First-principles data

With HSE06 ΔSCF on r2SCAN+rVV10 geometries, we obtain for a C atom (bonded to 3 H and O; C-O 1.44 Å; one of 2 alike) of intact adsorbed SiPh(OMe)3 on dried amorphous SiO2, with strained, exposed Si and 1.4 free OH per nm² (coverage 0.69 per nm²) (remark: not checked against measurements; one small patch, and a learned potential made the glass; the surface is metastable, as it has a lower form; at best metastable, as a reacted form is lower) a C 1s binding energy shift with respect to C bonded to 3 H and O in gaseous PhSi(OMe)3 of 0.21 eV.
With HSE06 ΔSCF on r2SCAN+rVV10 geometries, we obtain for a C atom (in C12H33HfN4; bonded to 2 H, N and C; one of 4 alike) of reacted Hf(NEtMe)4 (turned into C12H33HfN4 (with H from the slab, on Hf and O)) on hydroxylated monoclinic HfO2(-111) slab carrying 2.3 terminal OH groups, 2.3 bridging OH groups and 2.3 H2O molecules per square nanometer of surface (coverage 0.76 per nm²) (remark: not checked against measurements; other products may be lower) a carbon 1s core-electron binding energy shift (ΔCEBE) from C bonded to 2 H, N and C in gaseous tetrakis(ethylmethylamino)hafnium of -0.34 eV.
With r2SCAN ΔSCF on r2SCAN+rVV10 geometries, we obtain for a C atom (in a molecule with no bond to the surface; bonded to 2 H, O and C) of intact adsorbed SiMe3(OEt) on 0.25 ML O(hcp)/Ru(0001)-(2×2) (coverage 0.99 per nm²) (remark: not checked against measurements) a core-level C 1s binding-energy shift (relative to C bonded to 2 H, O and C in gaseous SiMe3(OEt), after adding the adsorbate-free surface's work function) of -0.50 eV, an initial-state part of the C 1s shift (relative to C bonded to 2 H, O and C in gaseous SiMe3(OEt), after adding the adsorbate-free surface's work function) of 1.27 eV and a final-state (screening) part of the C 1s shift (relative to C bonded to 2 H, O and C in gaseous SiMe3(OEt), after adding the adsorbate-free surface's work function) of -1.77 eV.
Calculations on a C atom (bonded to 3 H and Si; C-Si 1.83 Å; one of 2 alike) of intact adsorbed SiMe3Cl on pristine (10-10) facet of β-phase Si3N4 (coverage 0.76 per nm²) with r2SCAN ΔSCF on r2SCAN+rVV10 geometries (remark: not checked against measurements; at best metastable, as a reacted form is lower) yield a C 1s binding energy shift relative to C bonded to 3 H and one Si in gas-phase SiMe3Cl of -0.02 eV, an initial-state C 1s binding energy shift vs. C bonded to 3 H and Si in gas-phase SiMe3Cl of 1.07 eV and a final-state (screening) part of the C 1s shift relative to C bonded to 3 H and Si in gaseous SiMe3Cl of -1.09 eV.
With HSE06 ΔSCF, we obtain for a C atom (bonded to 1 O at 1.47 Å and 3 Si at 1.93 to 1.98 Å; 2.5 Å from the defect's centre; 0.6 Å into the 4H-SiC from the interface at the C face (000-1) of 4H-SiC) at interstitial H (charge +1; 2.3 Å into the 4H-SiC from the interface at the C face (000-1) of 4H-SiC) in a stack of nitrided SiO2 on the 4H-SiC{0001} faces (remark: atoms' shifts narrowly missed their lab check; one small model of the interface; not converged with the cell's size) a shift in the carbon 1s core-electron binding energy from its mean inside the pristine 4H-SiC of 2.96 eV.
Calculations on a C atom (in C6H18N3Zr; bonded to 3 H and N; C-N 1.46 Å) of reacted Zr(NMe2)4 (split into C6H18N3Zr (on O and Zr) and C2H6N (on Zr)) on clean m-ZrO2(-111) (coverage 0.75 per nm²) with PBEsol ΔSCF on r2SCAN+rVV10 geometries (remark: not checked against measurements; other products may be lower) yield a C 1s BE shift relative to the average over 8 C atoms with 3 H and one N neighbor in free Zr(NMe2)4 molecules of -0.92 eV.